PET-OMAD-S (machine-learned potential) gives the neutral point defect Pbᵢ in monoclinic PbSn₃S₄ (space group Pm) (32-atom host supercell, chemical potentials taken from the elemental phases) (remark: doubtful: it includes the strain energy of another functional's geometry) a ΔEf of 2.1 eV.
vdW-DF2 predicts that the neutral point defect V_Pt in cubic Pt₆ZnSb (space group Fm-3m) (32-atom host supercell, chemical potentials taken from the elemental phases) (remark: doubtful: it includes the strain energy of another functional's geometry) has a ΔEf of -1.2 eV.